Computed values

Task: estimate the r2SCAN+rVV10 result for V3S4 [C2/m].
Answer: largest atomic moment 1.81 μB, magnetisation 0.00 T, size of the spin polarisation at Fermi level 0.0 % and lead of parallel spins over the best other order -118 meV per magnetic atom

Q: What does r2SCAN+rVV10 give for W2O2Te3Se4Cl8 [#9]?
A: The largest atomic moment is 0.29 μB, the magnetisation is 0.00 T and the lead of parallel spins over the best other order is -3 meV per magnetic atom.

Q: What does DFT-PBE give for MnP-type FeP?
A: The largest atomic moment is 0.65 μB, the magnetisation is 0.00 T, the size of the spin polarisation at Fermi level is 0.0 % and the lead of parallel spins over the best other order is -19 meV per magnetic atom.
Experimentally, it has an ordered moment of 0.37 μB (for Fe, 4.2 K, Fe II site).

Task: estimate the DFT-PBE result for PuZr2Si2Sb2 [I4/mmm].
Answer: largest atomic moment 5.34 μB, magnetisation 0.44 T, size of the spin polarisation at Fermi level 40 % and lead of parallel spins over the best other order 1 meV per magnetic atom